{"formula": "zirconium at the Σ5 (210)[001] symmetric tilt grain boundary in bcc molybdenum", "case": "most stable site, solute coverage of 1 atom per 0.89 nm²", "xc": "r²SCAN", "closest Zr-Mo separation at the solute atom [Å]": 2.81, "Zr solute charge from Bader analysis [e]": 1.32, "zirconium solute atomic volume from Voronoi analysis [Å3]": 19.2}